{"formula": "gaseous TiCp(OMe)3⁻", "case": "doublet, anion of: (cyclopentadienyl)trimethoxotitanium", "xc": "ωB97X-D3(BJ)", "smallest O–Ti–O valence angle [deg]": 98, "largest O–Ti–O bond angle [deg]": 111}